Calculated properties

SnSeTe (P3m1), sheet, 1 layer | PBE+D3(BJ) | density of states within about 0.2 eV of the Fermi level 0.404 states/eV per atom
purple plague (AuAl2) (Fm-3m, cubic) | PBE+D3(BJ) | density of states within about 0.4 eV of the Fermi level 0.296 states/eV per atom
NbSnS4 (P2/m), sheet, 1 layer | DFT (PBE) (remark: doubtful: it includes the strain energy of another functional's geometry) | formation energy -0.58 eV per atom
ScTaPb3Ge (C2) | PET-OMAD-S (machine-learned potential) | highest zone-centre vibration of the computed cell 250.4 cm⁻¹
CoAuGeSi (Pmn21, orthorhombic), (1 0 0) facet, 7.1 Å slab | DFT (PBE) | density of states within about 0.2 eV of the Fermi level 0.501 states/eV per atom
Na4BaS2Br2 (P4/mmm), neutral H interstitial, 36-atom cell, from the pure elements | DFT (PBEsol) | formation energy 1.51 eV
HfNiSi2 (Pmn21, orthorhombic), (1 0 0) facet, 3.8 Å slab | DFT (PBE) | work function 4.50 eV
ordered Mg0.5Zn0.5S0.5Se0.5 (Pmm2, orthorhombic), I substituting for Se, site fraction 1/8 | DFT (PBE) | lattice constant a 4.079 Å | lattice constant b 4.091 Å | lattice constant c 5.773 Å | mean distance from the doped site to its 4 nearest neighbours 2.905 Å | change in volume per atom 3.129 %
CoCu2 (I4/mmm, tetragonal), (1 1 0) facet, 8.7 Å slab | MACE-MPA-0 (machine-learned potential) | surface energy 1.64 J/m²
GaAl4P5 (I-4), neutral Al vacancy, 30-atom cell | MS2 | calculated widest gap near the Fermi level 1.200 eV | calculated gap between filled and empty levels 0.498 eV
ordered NiGe0.5Si0.5, (001) slab, thickness ≈ 12 Å, indices referred to the ordered cell | WC | calculated band gap 0.00 eV
WTiMo2Te8 (Pmm2, orthorhombic) | r2SCAN+rVV10 | density of states within about 0.4 eV of the Fermi level 0.385 states/eV per atom
B2 RuAl (Pm-3m), (110) surface, 4.2 Å film | DFT (LDA) (remark: doubtful: it includes the strain energy of another functional's geometry) | surface energy 2.80 J/m²
HfTa2Mo3C6 (Pm) | DFT (PBEsol) | density of states within about 0.4 eV of the Fermi level 0.404 states/eV per atom
Mn2ZnAl (P4/mmm, tetragonal), (1 1 0) facet, 7.7 Å slab | DFT (PBE) | magnetic moment 1.48 μB per atom
ordered InTe0.25S0.75, two-dimensional crystal | DFT (PBEsol) (remark: doubtful) | electron affinity 3.77 eV